{"compound": "a-Sb18Se82", "method": "r2SCAN+rVV10", "average atomic coordination": 2.210, "formation energy E_f [eV per atom]": -0.025}
{"compound": "a-Sb27S73", "method": "r2SCAN+rVV10", "average atomic coordination": 2.305, "formation energy E_f [eV per atom]": -0.103}
{"compound": "a-Si10Sb18Se72", "method": "a learned potential", "remark": "the network and its density may be an artifact of the potential", "average coordination number Z": 2.406}
{"compound": "amorphous Sb23Si6Se71", "method": "a learned potential", "remark": "the network and its density may be an artifact of the potential", "average coordination number Z": 2.409}
{"compound": "a-Sb36Te64", "method": "r2SCAN+rVV10", "remark": "a learned potential made the glass; the Young's modulus missed its lab check", "average atomic coordination": 2.604, "mean nearest-neighbour bond distance [Å]": 2.883}
{"compound": "a-Sb22Se78", "method": "r2SCAN+rVV10", "average atomic coordination": 2.255, "mean nearest-neighbour bond distance [Å]": 2.513}
{"compound": "a-Sb23Te19Se58", "method": "r2SCAN+rVV10", "average atomic coordination": 2.365}
{"compound": "amorphous Sb25As12Se51S12", "method": "r2SCAN+rVV10", "average atomic coordination": 2.430}
{"compound": "a-Sb15Te20.4S64.6", "method": "a learned potential", "remark": "the network and its density may be an artifact of the potential", "average coordination number Z": 2.195}
{"compound": "a-Cu58Si28P14", "method": "r2SCAN", "remark": "a learned potential made the glass", "average atomic coordination": 9.430, "mean nearest-neighbour bond distance [Å]": 2.574}
{"compound": "a-Sb40Te60", "method": "r2SCAN+rVV10", "remark": "a learned potential made the glass; the Young's modulus and mean bond length missed their lab checks", "average atomic coordination": 2.672}
{"compound": "a-Ga7Sb17Se76", "method": "r2SCAN+rVV10", "average atomic coordination": 2.445}
{"compound": "a-Ga11Sb7Se82", "method": "r2SCAN+rVV10", "average atomic coordination": 2.420}
{"compound": "a-Sb33Te22Se45", "method": "r2SCAN+rVV10", "average atomic coordination": 2.440}